DFT results

Li₂Ba₂SbAs in No. 187, point defect Mg_{Li}, Wyckoff 1d, x = 1/3, y = 2/3, z = 0.5, chemical potentials most favourable to this defect by r²SCAN+rVV10 with HSE06 band edges (remark: further charges may be stable) → formation energy with the Fermi level at midgap 0.17 eV
rutile titanium dioxide in No. 136, nearest-neighbor V_{O}–V_{O} pair by HSE06 (remark: sensitive to the host's soft mode; v_O–v_O(+4) may not be converged) → metastable E(+3/+4) - E_VBM 3.25 eV, metastable E_CBM - E(+3/+4) 0.14 eV